DFT results

Formula  Symmetry  Method  per-atom electron population of the occupied Sc(3d) states  DOS-weighted average of E − E$_F$ over occupied Sc 3d states [eV]  per-atom electron population of the occupied Zr(4d) states  DOS-weighted average of E − E$_F$ over occupied Zr 4d states [eV]
Sc3Zr  Imm2  DFT-r2SCAN  1.8  -0.90  3.3  -0.96